Simulation summary

We ran HSE on Al on P's site in zinc-blende AlP [F-43m] (remark: further charges may be stable) and found that its emission width at 300 K (hole capture at charge 0) is 0.35 eV.
We ran r2SCAN+rVV10 on the (10-10) surface of BaCuSb [P63/mmc] (ending in Cu (out of CuSb) over Sb (out of CuSb) and 2 Ba) and found that its outer atoms move out from slab middle (Cu) is -0.46 Å.
When a Mg_In center in AgZn3InS5 [P1, #1] (site 1a at 0.5 0.74 0.2) is calculated with r2SCAN with HSE06 band edges (remark: further charges may be stable), the transition level above valence band (0/-1) is 0.34 eV and the transition level below conduction band (0/-1) is 2.07 eV.
We ran r2SCAN+rVV10 with HSE06 band edges on a Cu_i center in Te [R-3, #148] (remark: further charges may be stable) and found that its zero phonon line (electron capture at charge 0) is 0.46 eV, its relaxation energy (electron capture at charge 0) is 0.17 eV, its mean phonon energy (electron capture at charge 0) is 12 meV, its lower bound on the Huang Rhys factor (electron capture at charge 0) is 14.4, its classical barrier to nonradiative capture (electron capture at charge 0) is 0.13 eV and its emission peak if radiative (electron capture at charge 0) is 0.29 eV.
We ran r²SCAN on a random solid solution of Mo0.062Hf0.938O2 [P21/c, #14] and found that its formation energy is -3.68 eV per atom.
We ran r²SCAN on an Ag2Ni2AsO6(13-1) slab [C2/m, #12] (terminated by O over 2 O) and found that its surface energy is 0.66 J/m².
We ran r²SCAN on a Mn2FeB2(110) slab [P4/mbm, #127] (terminated by half a plane of B over Mn) and found that its work function is 4.45 eV.
When a V_O center in Ba2Bi2O5 [P21/c, #14] (site 4e at 0.31 0.73 0.96, in the growth that favours it most) is calculated with r2SCAN with HSE06 band edges (remark: further charges may be stable), the formation energy with Fermi level at valence band top (charge +2) is -3.10 eV and the formation energy with Fermi level at valence band top (charge 0) is 0.98 eV.
When Ni on In's site in CdInAsS [R3m] (in the growth that favours it most) is calculated with r2SCAN+rVV10 with HSE06 band edges, the formation energy with Fermi level in mid gap is 1.76 eV.
We ran HSE on a Fe_Ga-In_Ga pair in wurtzite GaN [P63mc, #186] (remark: shallow levels aren't counted) and found that its highest stable charge is 1 e and its lowest stable charge is -1 e.
When a La_Ta center in LaTa3O9 [Pnma, #62] (site 8d at 0.22 0.0 0.28, in the growth that favours it most) is calculated with r2SCAN with HSE06 band edges, the formation energy with Fermi level at valence band top (charge +2) is 2.26 eV, the formation energy with Fermi level at valence band top (charge +1) is 3.71 eV, the formation energy with Fermi level at valence band top (charge 0) is 5.18 eV and the formation energy with Fermi level at valence band top (charge -2) is 6.90 eV.
We ran r²SCAN on the (201) surface of Mn2AlB2 [P4/mbm] (ending in B over Mn) and found that its outer atoms move out from slab middle (B) is 0.03 Å.
When a CF-type CaAl2O4(100) slab (terminated by Ca over O, from the bulk band edges) is calculated with HSE, the ionization potential is 5.65 eV.
We ran r2SCAN+U on the (100) surface of Sc2V2O7 [P-1] (ending in O over O and Sc, from the bulk band edges) and found that its ionization potential is 4.37 eV.
We ran r²SCAN on a single tantalum impurity atom in L12-ordered Cu3Ag (remark: it replaces Ag) and found that its heat of solution at saturation is 0.71 eV and its change of volume is 1.7 Å³ per solute atom.
We ran r2SCAN with HSE06 band edges on an Ag_i center in c-Si (in the growth that favours it most) and found that its formation energy with Fermi level in mid gap is 2.42 eV.
When a Fe11O12(010) slab [P-1, #2] (terminated by Fe3.5O3 (out of Fe4O3) over O, from the bulk band edges) is calculated with r2SCAN+U, the ionization potential is 3.95 eV.
When AuSBr [P21/c] is calculated with r2SCAN+rVV10, the exfoliation energy is 16.5 meV/Å², the exfoliation energy is 65 meV/atom, the layer ionisation energy is 7.05 eV and the layer electron affinity is 5.61 eV.
We ran HSE on the (201) surface of Mg2Te3O8 [C2/c] (ending in Te (out of MgTe) over O, O, O, O, Mg (out of MgTe), Te, MgTe, O, O, O, O, O, O, O, O, MgTe and Te, from the bulk band edges) and found that its ionization potential is 6.89 eV.
We ran r2SCAN+rVV10 on a Ba2Bi(101) slab [I4/mmm, #139] (terminated by half a plane of Ba over Ba and Bi) and found that its surface energy is 0.52 J/m².
When a Br_Se center in rock-salt PbSe [Fm-3m, #225] is calculated with r2SCAN+rVV10 with HSE06 band edges (remark: further charges may be stable), the transition level above valence band (+1/0) is 0.72 eV and the transition level below conduction band (+1/0) is 0.00 eV.
We ran r2SCAN+U on MoO(PO4) [Cc, #9] and found that its formation energy is -2.25 eV per atom.
We ran r2SCAN with HSE06 band edges on a Cu_i center in α-SrCN2 [Pnma, #62] and found that its transition level above valence band (+2/+1) is 0.18 eV, its transition level below conduction band (+2/+1) is 4.66 eV, its transition level above valence band (+1/0) is 3.57 eV, its transition level below conduction band (+1/0) is 1.26 eV, its transition level above valence band (0/-1) is 3.80 eV and its transition level below conduction band (0/-1) is 1.03 eV.
When the (101) surface of Ba2TmCu3O6 [P4/mmm] (ending in CuO over Ba, from the bulk band edges) is calculated with r²SCAN (remark: 4f levels left out), the electron affinity is 3.49 eV.
We ran r2SCAN with HSE06 band edges on a V_S center in Ag2HgSiS4 [Pmn21, #31] (site 2a at 0 0.39 0.87, in the growth that favours it most) (remark: further charges may be stable) and found that its formation energy with Fermi level at valence band top (charge +2) is 0.32 eV, its formation energy with Fermi level at valence band top (charge +1) is 1.53 eV and its formation energy with Fermi level at valence band top (charge 0) is 1.37 eV.
We ran r²SCAN on a ScZr6In(101) slab [P4/mmm, #123] (terminated by half a plane of ZrIn over 2 Zr) and found that its tensile surface stress averaged over directions is 1.3 N/m.
We ran r2SCAN+rVV10 on a PdTe5(10-1) slab [P2/m, #10] (terminated by half a plane of Te over Te and PdTe2) and found that its surface energy is 0.43 J/m².
When a Bi2(SO4)3(0001) slab [R-3, #148] (terminated by BiO3 over S3O3) is calculated with r²SCAN, the outer atoms move out from slab middle (O) is -0.23 Å and the outer atoms move out from slab middle (Bi) is -0.81 Å.
When a Si_Al center in InAlSb2 [R3m, #160] (in the growth that favours it most) is calculated with r2SCAN+rVV10 with HSE06 band edges, the formation energy with Fermi level at valence band top (charge +1) is 0.47 eV, the formation energy with Fermi level at valence band top (charge 0) is 1.45 eV, the formation energy with Fermi level at valence band top (charge -1) is 2.62 eV and the formation energy with Fermi level at valence band top (charge -2) is 4.36 eV.
When the (001) surface of Mo3Si4 [I4/mmm] (ending in Si over Mo) is calculated with r²SCAN, the work function is 4.50 eV.
We ran HSE on O vacancy in Ba5Ta4O15 [P-3m1] (site 6i at 0.16 0.84 0.39) (remark: further charges may be stable) and found that its transition level above valence band (+2/+1) is 3.71 eV, its transition level below conduction band (+2/+1) is 0.82 eV, its transition level above valence band (+1/0) is 4.26 eV and its transition level below conduction band (+1/0) is 0.27 eV.
When a Sc5NiCu4(100) slab [P4/mmm, #123] (terminated by 5 Sc over NiCu4) is calculated with r²SCAN, the work function is 3.43 eV.